r2SCAN+SOC run on Ba4CaInAl5 (space group P-6m2), neutral Ba vacancy (14-fold site), 44-atom cell finished: density of states within about 0.4 eV of the Fermi level = 0.581 states/eV per atom
SevenNet-l3i5 (machine-learned potential) run on Nb8Mn5Fe3 (space group Pm-3m) finished: shear modulus (Hill average) = 36.78 GPa, Young's modulus (Hill average) = 103.7 GPa, elastic constant C11 = 246.7 GPa, elastic constant C12 = 161.1 GPa, elastic constant C44 = 33.24 GPa, highest zone-centre vibration of the computed cell = 253.5 cm⁻¹